LaYO2Br2 (P4mm) by r2SCAN+rVV10 → mean Bader charge (La) 2.08 e, mean Bader charge (Y) 2.21 e, mean Bader charge (O) -1.38 e, mean Bader charge (Br) -0.76 e